Simulation summary

## Ge2SSe, sheet, +4.8% biaxial strain in its plane
PET-MAD-S 1.6 (machine-learned potential) results
remark: doubtful: it relaxed to a cell whose proportions differ from the given one's by over 8%
energy relative to the unstrained cell: 22.71 meV/atom
mean in-plane stress, positive in tension: 1.548 N/m

## orthorhombic Nb<sub>4</sub>Zn<sub>3</sub>Al<sub>6</sub>Si<sub>3</sub> (Pmm2, No. 25), under biaxial strain of +2% in the (010) plane, other dimensions fixed
MACE-MPA-0 (machine-learned potential) results
energy relative to the unstrained cell: 11.80 meV/atom
mean in-plane stress, positive in tension: 5.914 GPa

## rhombohedral Li<sub>16</sub>TaNbP<sub>8</sub>O (R3, No. 146), +0.5% (0001) biaxial strain
PET-OMat-S (machine-learned potential) results
energy relative to the unstrained cell: 0.201 meV/atom
mean in-plane stress, positive in tension: 0.400 GPa

## rhombohedral In<sub>5</sub>P<sub>2</sub>As<sub>3</sub> (R3m, No. 160), -0.75% (11-20) biaxial strain
GFN1-xTB (tight binding) results
energy relative to the unstrained cell: 0.800 meV/atom
mean in-plane stress, positive in tension: -0.626 GPa

## In2TlGaTe4 (I222), -3.6% biaxial strain in the (100) plane
PET-OMat-S (machine-learned potential) results
energy relative to the unstrained cell: 10.02 meV/atom
mean in-plane stress, positive in tension: -1.469 GPa

## tetragonal TiTaAl<sub>6</sub> (P4/mmm, No. 123), -0.5% (001) biaxial strain
PET-MAD-S 1.6 (machine-learned potential) results
energy relative to the unstrained cell: 0.668 meV/atom
mean in-plane stress, positive in tension: -1.402 GPa

## orthorhombic InGaAlSb<sub>3</sub> (Imm2, No. 44), under biaxial strain of +2% in the (100) plane, other dimensions fixed
PET-OMat-S (machine-learned potential) results
energy relative to the unstrained cell: 7.861 meV/atom
mean in-plane stress, positive in tension: 1.863 GPa

## PbSnO3 (Amm2), +1.5% biaxial strain in the (010) plane
PET-MAD-S 1.6 (machine-learned potential) results
energy relative to the unstrained cell: 4.897 meV/atom
mean in-plane stress, positive in tension: 3.637 GPa

## rhombohedral PtFe (R-3m, No. 166), +4.5% shear deformation between [0001] and [1-100]
SevenNet-l3i5 (machine-learned potential) results
energy relative to the unstrained cell: 5.382 meV/atom
shear stress: 2.607 GPa

## monoclinic Y<sub>2</sub>Sc<sub>2</sub>AlN<sub>5</sub> (Cm, No. 8), uniaxially strained by -2.4% along [100]
PET-MAD-S 1.6+D3(BJ) (machine-learned potential) results
energy relative to the unstrained cell: 7.469 meV/atom
uniaxial stress, positive in tension: -8.350 GPa

## tetragonal Fe<sub>7</sub>CoPdNi<sub>5</sub> (P4mm, No. 99), -1.5% (001) biaxial strain
MACE-MPA-0 (machine-learned potential) results
energy relative to the unstrained cell: 3.750 meV/atom
mean in-plane stress, positive in tension: -3.584 GPa

## matlockite-type BaFI (P4/nmm, No. 129), -2.25% [110] uniaxial strain, lateral dimensions fixed
r2SCAN results
energy relative to the unstrained cell: 3.220 meV/atom
uniaxial stress, positive in tension: -1.614 GPa

## monoclinic SnSi<sub>7</sub> (P2<sub>1</sub>/m, No. 11), uniaxially strained by +0.8% along [001]
MACE-MPA-0 (machine-learned potential) results
energy relative to the unstrained cell: 0.533 meV/atom
uniaxial stress, positive in tension: 0.972 GPa

## orthorhombic SiGeC<sub>14</sub> (Imm2, No. 44), -0.75% (100) biaxial strain
GFN1-xTB (tight binding) results
energy relative to the unstrained cell: 2.228 meV/atom
mean in-plane stress, positive in tension: -6.796 GPa

## monoclinic HfZrNb<sub>2</sub>O<sub>8</sub> (P2/m, No. 10), uniaxially strained by +1.6% along [001]
PBE results
energy relative to the unstrained cell: 1.073 meV/atom
uniaxial stress, positive in tension: 2.558 GPa

## monoclinic HfTiO<sub>4</sub> (C2/m, No. 12), -2.4% (001) biaxial strain
PBEsol results
remark: doubtful
energy relative to the unstrained cell: 12.96 meV/atom

## stannite Cu2CdSiTe4 (I-42m), +2.4% uniaxial strain along [110], other dimensions held
PBEsol results
energy relative to the unstrained cell: 3.507 meV/atom

## monoclinic PtNiGe<sub>2</sub> (P2<sub>1</sub>/c, No. 14), uniaxially strained by -3.6% along [001]
CHGNet 0.3.0 (machine-learned potential) results
energy relative to the unstrained cell: 4.801 meV/atom
uniaxial stress, positive in tension: -2.612 GPa

## alpha-NaAlO2 (R-3m), +1% uniaxial strain along [1-100]
PBE results
energy relative to the unstrained cell: 0.775 meV/atom
uniaxial stress, positive in tension: 2.739 GPa

## trigonal PbCd<sub>2</sub>SSe<sub>2</sub> (P-3m1, No. 164), +3.6% (0001) biaxial strain
PET-MAD-S 1.6 (machine-learned potential) results
energy relative to the unstrained cell: 18.03 meV/atom
mean in-plane stress, positive in tension: 3.258 GPa

## PtS (P42/mmc), +3% biaxial strain in the (100) plane, other dimensions held
rev-vdW-DF2 results
energy relative to the unstrained cell: 36.24 meV/atom
mean in-plane stress, positive in tension: 9.399 GPa

## white tin (Sn), +2% (001) biaxial strain
GFN1-xTB (tight binding) results
energy relative to the unstrained cell: 13.67 meV/atom
mean in-plane stress, positive in tension: 4.778 GPa

## SnGeSi2O8 (Pm), +2% biaxial strain in the (001) plane
PBEsol results
energy relative to the unstrained cell: 8.430 meV/atom
mean in-plane stress, positive in tension: 7.482 GPa

## W<sub>2</sub>Se<sub>3</sub>Te, freestanding sheet, biaxial in-plane strain ε = +0.8%
Stillinger-Weber (force field) results
energy relative to the unstrained cell: 1.788 meV/atom
mean in-plane stress, positive in tension: 1.087 N/m

## monoclinic PtCo<sub>3</sub>GeSi<sub>3</sub> (Pm, No. 6), -1.2% (001) biaxial strain
MACE-MPA-0 (machine-learned potential) results
energy relative to the unstrained cell: 3.432 meV/atom
mean in-plane stress, positive in tension: -3.585 GPa

## orthorhombic In<sub>3</sub>As<sub>2</sub>Sb (Imm2, No. 44), uniaxially strained by -1% along [100]
PBE results
energy relative to the unstrained cell: 0.631 meV/atom
uniaxial stress, positive in tension: -0.632 GPa

## chalcopyrite CuAlTe<sub>2</sub>, +2.4% [110] uniaxial strain, lateral dimensions fixed
SevenNet-l3i5 (machine-learned potential) results
energy relative to the unstrained cell: 4.053 meV/atom
uniaxial stress, positive in tension: 1.896 GPa

## TaNb2VO10 (Pm), +1.5% uniaxial strain along [100]
PET-OMAD-S+D3(BJ) (machine-learned potential) results
energy relative to the unstrained cell: 1.094 meV/atom
uniaxial stress, positive in tension: 2.001 GPa

## MoSe2, sheet, +0.5% biaxial strain in its plane
MACE-MPA-0+D3(BJ) (machine-learned potential) results
energy relative to the unstrained cell: 0.655 meV/atom
mean in-plane stress, positive in tension: 0.662 N/m

## trigonal CoNiCu (P3m1, No. 156), -2.4% [11-20] uniaxial strain, lateral dimensions fixed
MACE-MPA-0 (machine-learned potential) results
energy relative to the unstrained cell: 6.654 meV/atom
uniaxial stress, positive in tension: -8.276 GPa

## rhombohedral Cd<sub>3</sub>Hg<sub>2</sub>Zn<sub>2</sub>Te<sub>7</sub> (R3m, No. 160), +0.75% (0001) biaxial strain
CHGNet 0.3.0 (machine-learned potential) results
energy relative to the unstrained cell: 0.181 meV/atom
mean in-plane stress, positive in tension: 0.106 GPa

## hexagonal Ge<sub>3</sub>Si<sub>3</sub>N<sub>8</sub> (P-6, No. 174), +1.6% (0001) biaxial strain
PBEsol results
energy relative to the unstrained cell: 8.239 meV/atom
mean in-plane stress, positive in tension: 7.308 GPa